Q: What does GGA-PBEsol give for TiAlTa2O8 [I-4]?
A: The total magnetic moment per atom is 0.08 μB/atom.

Q: What does r2SCAN+rVV10 give for Na2OsCl6 [R-3]?
A: The total magnetic moment per atom is 0.22 μB/atom.